Task: estimate the PBEsol result for a 2D sheet of Mo₂S₃Se.
Answer: hole mass (harmonic mean over directions) 0.585 m_e

Q: What does PBE+D3(BJ) give for In2GaSe2S (Cm)?
A: The hole mass (harmonic mean over directions) is 0.161 m_e.

Q: What does PBE give for tetragonal BaHf₂O₆Sr (#121) (remark: doubtful)?
A: The hole mass (harmonic mean over directions) is 1.536 m_e.

Q: What does PBE give for rhombohedral AlGaO₃ (#155)?
A: The hole mass (harmonic mean over directions) is 1.570 m_e.

Task: estimate the MS2 result for Ga4Al2AsP5 (P1).
Answer: hole mass (harmonic mean over directions) 0.332 m_e

Q: What does PBE+D3(BJ) give for monoclinic Hf₃SSe₇Zr (#8) (remark: doubtful: the gap is so narrow that the bands may be inverted)?
A: The hole mass (harmonic mean over directions) is 0.285 m_e.

Task: estimate the PBE result for tetragonal cesium lead iodide dibromide (#123).
Answer: hole mass (harmonic mean over directions) 0.171 m_e

Task: estimate the PBE+D3(BJ) result for a 2D sheet of 1T-hafnium disulfide (#164) (2-layer slab).
Answer: hole mass (harmonic mean over directions) 0.259 m_e

Task: estimate the PBE result for BaSrHfZrO6 (C2/c) (remark: doubtful).
Answer: hole mass (harmonic mean over directions) 2.078 m_e

Q: What does PBEsol give for orthorhombic S₄SnZr (#74) (remark: doubtful: the gap is so narrow that the bands may be inverted)?
A: The hole mass (harmonic mean over directions) is 0.596 m_e.

Q: What does r²SCAN give for monoclinic CaO₆PbTiZr (#6)?
A: The hole mass (harmonic mean over directions) is 2.352 m_e.

Task: estimate the optB88-vdW result for trigonal AlGa₃In₂N₆ (#157).
Answer: hole mass (harmonic mean over directions) 0.398 m_e

Task: estimate the WC result for tetragonal As₄CdMgSi₂ (#82).
Answer: hole mass (harmonic mean over directions) 0.182 m_e, shear modulus (Hill average) 29.18 GPa, Young's modulus (Hill average) 76.05 GPa, highest zone-centre vibration of the computed cell 390.5 cm⁻¹, energy of mixing from CdSiAs2 and MgSiAs2 in the I-42d structure -1.368 meV/atom and Poisson's ratio (Hill average) 0.303

Q: What does PW91 give for NaLaZrTiO6 (P2/m) (remark: doubtful)?
A: The hole mass (harmonic mean over directions) is 1.569 m_e.

Q: What does BLYP give for rhombohedral CoNiO₆Ti₂ (#146) (remark: not the ground state; doubtful)?
A: The hole mass (harmonic mean over directions) is 5.990 m_e.

Q: What does LDA give for rhombohedral SSe₅Sn₃ (#146)?
A: The hole mass (harmonic mean over directions) is 0.511 m_e.

Task: estimate the LDA result for a sheet of BN (P-6m2) (1 layer).
Answer: hole mass (harmonic mean over directions) 0.619 m_e

Q: What does r²SCAN give for triclinic B₄BrClLa₂O₈ (#1) (remark: doubtful)?
A: The hole mass (harmonic mean over directions) is 2.088 m_e.

Task: estimate the PBE+D3(BJ) result for monoclinic MoNbReS₆ (#8).
Answer: hole mass (harmonic mean over directions) 0.779 m_e

Task: estimate the PBEsol result for monoclinic Cd₂Mg₄O₇Zn (#8).
Answer: hole mass (harmonic mean over directions) 1.281 m_e

Task: estimate the PBE result for triclinic GeInO₇SiY (#1) (remark: doubtful).
Answer: hole mass (harmonic mean over directions) 2.071 m_e

Task: estimate the r²SCAN result for hexagonal Cl₃ISr₂ (#187).
Answer: hole mass (harmonic mean over directions) 2.219 m_e

Task: estimate the mBJ result for monoclinic Cd₅HgS₃Se₃ (#6).
Answer: hole mass (harmonic mean over directions) 0.411 m_e

Task: estimate the PBEsol result for Cd2InGa3S8 (C2).
Answer: hole mass (harmonic mean over directions) 0.480 m_e and energy of mixing from CdIn2S4 and CdGa2S4 in the Ama2 structure -9.782 meV/atom